DFT results

compound	space group	method	width of the energy range where the principal components of Re ε differ in sign [eV]	average interband contribution to Im(ε) in the 800–2500 nm range
hexagonal Al3 Sb3 Ti10	P-62m	r²SCAN	0.00	36
rhombohedral C1 Ir1 V2	R-3m	r²SCAN	0.00	48
orthorhombic Al5 Pt4 Sr2	Fmmm	r²SCAN	0.00	42
tetragonal Ag1 Pt4 Si3 Sr2	P-4m2	r²SCAN	0.00	34
Ca2Pt2Ag	Immm	r²SCAN	0.00	18
LaZn3	R-3m	r²SCAN	0.00	51
trigonal Au6 Ca2 Ge1	P-3m1	r²SCAN	0.00	43
tetragonal Ca1 In3 Pd4	P4/mmm	r²SCAN	0.00	13